Task: estimate the r2SCAN result for InNi₂₁B₂₀ [Pm3̄m].
Answer: nearest-neighbour B–B distance 1.75 Å, shortest Ni–B distance 2.00 Å and shortest Ni–In distance 2.92 Å